Calculated properties

Within r2SCAN, double perovskite Sc$_2$MnNiO$_6$ (remark: not the ground state) is found to have a net magnetization of 0.5 μ_B/atom.
Within SOGGA, a two-dimensional structure of trigonal CoS$_2$O$_6$F$_2$ [P$\bar{3}$] (2-layer stack) is found to have a net magnetization of 0.3 μ_B/atom.
Within HLE17, a monoclinic TbH$_2$O$_2$Cl(0 1 0) slab [P2$_1$/m] (slab thickness = 3.6 Å) (remark: not the ground state) is found to have a net magnetization of 1.0 μ_B/atom.
Within mBEEF, rhombohedral CrSb$_3$Se$_8$ [R$\bar{3}$m] is found to have a net magnetization of 0.2 μ_B/atom.
Within BEEF-vdW, a tetragonal CoPt$_3$(1 0 0) slab [I4/mmm] (slab thickness = 3.8 Å) is found to have a net magnetization of 0.8 μ_B/atom.
A (10$\bar{1}$0)-cut slab of Fe$_3$Ga (approx. thickness 13 Å, Ti instead of the outermost Fe) was studied in BEEF-vdW (remark: doubtful), where its net magnetization equals 1.2 μ_B/atom.
tetragonal Ti$_5$Zn$_4$Al [P4/mmm] was studied in HSE06 (remark: doubtful), where its net magnetization equals 0.5 μ_B/atom.
Within r2SCAN, Pu3Ga [Pm-3m] (remark: not the ground state) is found to have a net magnetization of 4.3 μ_B/atom.
Within BEEF-vdW, cubic PuBi [Fm$\bar{3}$m] (remark: not the ground state) is found to have a net magnetization of 2.6 μ_B/atom.
orthorhombic FePtCu [Imm2] was studied in AM05, where its net magnetization equals 1.1 μ_B/atom.
monoclinic Mn$_2$Cr$_3$WB$_8$ [C2] was studied in r2SCAN, where its net magnetization equals 0.5 μ_B/atom.
Within PBEsol, the (110) surface of full-Heusler TiMn2Ge [Fm-3m] (6.1 Å film) (remark: doubtful) is found to have a net magnetization of 0.8 μ_B/atom.
orthorhombic W$_2$Mo$_2$RuRhCo$_{10}$ [Imm2] was studied in vdW-DF2, where its net magnetization equals 0.1 μ_B/atom.
a monoclinic CeY$_3$S$_6$(0 1 0) slab [P2$_1$/m] (slab thickness = 3.9 Å) was studied in PBEsol+SOC, where its net magnetization equals 0.1 μ_B/atom.
a rhombohedral Mn$_3$Sb$_2$(10$\bar{1}$1) slab [R$\bar{3}$m] (slab thickness = 9.0 Å) was studied in r2SCAN, where its net magnetization equals 2.3 μ_B/atom.
Within PBEsol, a tetragonal YScCr$_2$O$_8$(1 0 0) slab [I$\bar{4}$m2] (slab thickness = 6.9 Å) is found to have a net magnetization of 0.2 μ_B/atom.